compound & symmetry & theory & remark & net magnetization [μB per atom] \\
\hline
SrErGa & Pnma & r2SCAN & 4f moments left out & 0.00 \\
KHgBi & P6$_3$/mmc & r²SCAN+rVV10 & - & 0.00 \\